Computed values

trigonal In6PAs4Sb (P3m1) was studied in PET-OMat-S (machine-learned potential), where its formation energy equals -0.19 eV per atom.
Within HSE06, orthorhombic TaMo3Ru4Au4 (Imm2) is found to have a formation energy of 0.13 eV per atom.